- CrAu12In3 (P4/mmm), In-site Cd (Cd_In) (site 1 of 2), 1 of 6 replaced: SOGGA N(E) within ~0.4 eV of E_F 0.383 states/eV per atom, spin polarisation near the Fermi level 1.66 %, net spin magnetization integrated over the cell 8.472 Bohr magnetons, highest spin moment of any atom 3.641 Bohr magnetons
- Ga5P3Sb2 (Imm2), P-site Ge (Ge_P) (site 1 of 2), 1 of 9 replaced: PBEsol N(E) within ~0.4 eV of E_F 0.146 states/eV per atom
- Ba4Zn3Ge (Pmm2), neutral Zn vacancy defect (Vac_Zn) (site 1 of 3), 32 atoms per supercell: PBEsol N(E) within ~0.4 eV of E_F 0.890 states/eV per atom
- SrAg6Zn6 (C2/m), neutral Zn vacancy (site 1 of 2), 26-atom cell: GAM N(E) within ~0.4 eV of E_F 0.349 states/eV per atom
- Al2Ga2N2PSb (Amm2): HSE06 N(E) within ~0.4 eV of E_F 0.115 states/eV per atom
- Ta3B2 (P4/mbm): r²SCAN+SOC N(E) within ~0.4 eV of E_F 0.277 states/eV per atom
- ScTaCr4 (F-43m), Ta-site Mo (Mo_Ta), dopant: Mo, 25%: HSE06 N(E) within ~0.4 eV of E_F 0.376 states/eV per atom
- La3NiIn5 (P31m), neutral antisite Ni on the In sublattice (Ni_In) (9-fold site), 27 atoms per supercell: r²SCAN N(E) within ~0.4 eV of E_F 0.548 states/eV per atom
- Y6Ge2SbSe3 (P-1), neutral Ge vacancy defect (Vac_Ge), 36 atoms per supercell: HISS N(E) within ~0.4 eV of E_F 0.250 states/eV per atom
- Ba3Zn3Ga (P-1): v2-sregTM N(E) within ~0.4 eV of E_F 0.849 states/eV per atom
- CaZn4Al2 (I4/mmm): HISS N(E) within ~0.4 eV of E_F 0.337 states/eV per atom
- Nb2Ru (I4/mmm), neutral N in an interstitial position (N_i), 27 atoms per supercell: HISS N(E) within ~0.4 eV of E_F 0.567 states/eV per atom
- La4Cu6ZnCdSn8 (I-42m): PBEsol N(E) within ~0.4 eV of E_F 0.302 states/eV per atom, formation energy referenced to the P-4m2 phases of La2Cu3ZnSn4 and La2Cu3CdSn4 0.505 meV atom⁻¹
- Ag4Cu (I4/mmm): BEEF-vdW N(E) within ~0.4 eV of E_F 0.275 states/eV per atom
- Sr2CaRuO6 (P2_1/c): PBEsol N(E) within ~0.4 eV of E_F 0.391 states/eV per atom, spin polarisation near the Fermi level 67.60 %, highest spin moment of any atom 1.071 Bohr magnetons
- RuCo (P3m1), Co-site Mn (Mn_Co) (site 1 of 5), dopant: Mn, 6.67%: PBEsol (remark: doubtful) N(E) within ~0.4 eV of E_F 1.091 states/eV per atom, spin polarisation near the Fermi level -9.33 %, net spin magnetization integrated over the cell 14.69 Bohr magnetons, highest spin moment of any atom 1.966 Bohr magnetons